With rev-vdW-DF2//r2SCAN+rVV10, we obtain for HfCl4 adsorbed on a full inhibitor layer of pinacolborane (bound by HBpin + H* → BC6H12O2* + H2; 3.3 per nm²), less one molecule per cell, on amorphous HfO2 with 6.7 OH per nm² (1.19 nm² cell) (remark: not checked against measurements; it binds more strongly between the inhibitors; one patch of a glass that a learned potential made) a molecular adsorption energy (negative if bound) of -0.53 eV.
With transition-state theory on ωB97M-V//r2SCAN+rVV10, we obtain for GaCl3 adsorbed on a full inhibitor layer of (dimethylamino)trimethylsilane (bound by SiMe3(NMe2) + H* → SiC3H9* + C2H7N; 2.8 per nm²), less one molecule per cell, on amorphous SiO2 surface with an OH density of 4.1 nm⁻² (1.45 nm² surface unit cell, gas-phase pressure of 10 Pa) (remark: not checked against measurements; one patch of a glass that a learned potential made; the slab has a lower form; with estimated vibrations) a log10 of the equilibrium fractional coverage by the intact molecule, ignoring reactions (250 °C) of -2.8.
Calculations on H2 adsorbed on TiN(111) with the next layer's N sites all occupied by O, H on one in three O, and the product of WF6 reacting at O-H* to give O-WF5* and HF (surface cell area 0.93 nm²) with transition-state theory on rev-vdW-DF2//r2SCAN+rVV10 (remark: not checked against measurements) yield a Arrhenius activation energy of molecular desorption (250 °C) of 0.01 eV, a log10 of the rate constant of molecular desorption in s⁻¹ (150 °C) of 12.2, a log10 of the rate constant of molecular desorption in s⁻¹ (250 °C) of 12.2, a log10 of the rate constant of molecular desorption in s⁻¹ (350 °C) of 12.2 and a log10 of the rate constant of molecular desorption in s⁻¹ (450 °C) of 12.2.